Calculated properties

BaCaNb$_{2}$O$_{6}$ (Fm$\bar{3}$m, no. 225) was studied in vdW-DF-cx, where its Hill-averaged Poisson ratio equals 0.291, its v$_{L}$ (polycrystal) equals 7.332 km/s, its transverse sound velocity v$_{t}$ of the polycrystalline aggregate equals 3.979 km/s and its θ$_{D}$ from elastic constants equals 558.4 K.